Crystal & Symmetry & Theory & Result \\
\hline
HfZr6Nb & Amm2 & r2SCAN & shortest Zr–Nb bond length 2.98 Å; nearest-neighbour Zr–Zr distance 3.01 Å; shortest Hf–Zr bond length 3.11 Å \\
La$_{8}$InGa$_{2}$ & C2/m & r2SCAN & shortest La–Ga bond length 3.11 Å; nearest-neighbour La–La distance 3.23 Å; shortest La–In bond length 3.42 Å \\
RaSrBiI & R3m & r2SCAN+rVV10 & shortest Sr–Bi bond length 3.33 Å; shortest Ra–Bi bond length 3.52 Å; shortest Sr–I bond length 3.63 Å \\
K3CdF6 & P-1 & r2SCAN & shortest Cd–F bond length 2.05 Å; shortest K–F bond length 2.52 Å \\
Cs$_{2}$LiScBi$_{2}$ & Ibam & r2SCAN+rVV10 & shortest Sc–Bi bond length 2.93 Å; shortest Li–Bi bond length 3.04 Å; shortest Cs–Bi bond length 3.86 Å \\
olivine MnFeSiO$_{4}$ & - & r2SCAN+U & shortest Si–O bond length 1.63 Å; shortest Mn–O bond length 2.12 Å; shortest Fe–O bond length 2.13 Å \\
Ti$_{4}$RhAg & P4/mmm & r2SCAN & shortest Ti–Rh bond length 2.67 Å; nearest-neighbour Ti–Ti distance 2.79 Å; shortest Ti–Ag bond length 2.89 Å \\
CoRh$_{2}$Pt$_{9}$ & P4/mmm & r2SCAN & shortest Co–Pt bond length 2.72 Å; nearest-neighbour Pt–Pt distance 2.72 Å; shortest Rh–Pt bond length 2.73 Å \\
KNaRuCl6 & P-31c & r2SCAN+rVV10 & shortest Ru–Cl bond length 2.34 Å; shortest Na–Cl bond length 2.76 Å; shortest K–Cl bond length 3.06 Å \\
Y(SH)2I & P21/m & r2SCAN+rVV10 & shortest H–S bond length 1.35 Å; shortest Y–S bond length 2.81 Å; shortest H–I bond length 2.92 Å \\
Mg$_{8}$PtCu$_{2}$ & C2/m & r2SCAN & shortest Mg–Cu bond length 2.66 Å; shortest Mg–Pt bond length 2.69 Å \\
BaPtZn2 & R-3m & r2SCAN & shortest Pt–Zn bond length 2.58 Å; shortest Ba–Zn bond length 3.30 Å \\
Ca$_{2}$CuSi$_{2}$ & C2/m & r2SCAN & nearest-neighbour Si–Si distance 2.42 Å; shortest Cu–Si bond length 2.48 Å; shortest Ca–Si bond length 2.99 Å \\
NiPdNpO6 & P-31c & r2SCAN+U & shortest Pd–O bond length 2.01 Å; shortest Np–O bond length 2.07 Å; shortest Ni–O bond length 2.08 Å \\
Cs(C2HO4)(C2H2O4)·2H2O & P-1 & r2SCAN+rVV10 & shortest H–O bond length 0.97 Å; shortest C–O bond length 1.22 Å; shortest Cs–O bond length 3.00 Å \\
LaAcH$_{6}$ & R-3m & r2SCAN & shortest La–H bond length 2.41 Å; nearest-neighbour H–H distance 2.42 Å; shortest Ac–H bond length 2.49 Å \\
LiInI4 & P21/c & r2SCAN+rVV10 & shortest In–I bond length 2.71 Å; shortest Li–I bond length 2.89 Å \\
RbKTeO$_{4}$ & Ama2 & r2SCAN & shortest Te–O bond length 1.82 Å; shortest K–O bond length 2.70 Å; shortest Rb–O bond length 2.81 Å \\
Co$_{21}$Ge$_{2}$B$_{6}$ & Fm-3m & r2SCAN & shortest Co–B bond length 2.05 Å; shortest Co–Ge bond length 2.34 Å; nearest-neighbour Co–Co distance 2.36 Å \\
YNi$_{4}$Si & Cmmm & r2SCAN & shortest Ni–Si bond length 2.34 Å; shortest Y–Ni bond length 2.77 Å \\
Na$_{2}$CuAuF$_{8}$ & P-1 & r2SCAN & shortest Cu–F bond length 1.76 Å; shortest Au–F bond length 1.93 Å; shortest Na–F bond length 2.27 Å \\
TiV$_{2}$W & P4/mmm & r2SCAN & shortest Ti–V bond length 2.68 Å; shortest V–W bond length 2.68 Å \\
K$_{2}$FeBr$_{4}$ & P-1 & r2SCAN+U+rVV10 & shortest Fe–Br bond length 2.44 Å; shortest K–Br bond length 3.27 Å \\
LaZn$_{2}$Si$_{2}$ & P4/mmm & r2SCAN & nearest-neighbour Si–Si distance 2.33 Å; shortest Zn–Si bond length 2.60 Å; shortest La–Si bond length 3.15 Å \\
CdFeSnO$_{4}$ & Imma & r2SCAN+U & shortest Sn–O bond length 2.04 Å; shortest Fe–O bond length 2.12 Å; shortest Cd–O bond length 2.17 Å \\
VCrPt14 & P4/mmm & r2SCAN & nearest-neighbour Pt–Pt distance 2.72 Å; shortest V–Pt bond length 2.72 Å; shortest Cr–Pt bond length 2.73 Å \\
Cu$_{2}$CdGeSe$_{2}$S$_{2}$ & C2 & r2SCAN & shortest Cu–S bond length 2.27 Å; shortest Ge–S bond length 2.27 Å; shortest Ge–Se bond length 2.39 Å; shortest Cd–S bond length 2.56 Å \\
Rb$_{2}$CrI$_{4}$ & I4/mmm & r2SCAN+U+rVV10 & shortest Cr–I bond length 2.83 Å; shortest Rb–I bond length 3.61 Å \\
Zr$_{5}$Sb$_{4}$ & P6$_{3}$/mcm & r2SCAN & shortest Zr–Sb bond length 2.89 Å; nearest-neighbour Zr–Zr distance 2.97 Å \\
MnZn & P4/nmm & r2SCAN & nearest-neighbour Zn–Zn distance 2.64 Å; nearest-neighbour Mn–Mn distance 2.68 Å \\
TiNb$_{2}$V & P4/mmm & r2SCAN & shortest Nb–V bond length 2.75 Å; shortest Ti–Nb bond length 2.85 Å \\
Pd$_{6}$Ag$_{5}$Sn & P2/m & r2SCAN & shortest Pd–Sn bond length 2.71 Å; shortest Pd–Ag bond length 2.73 Å \\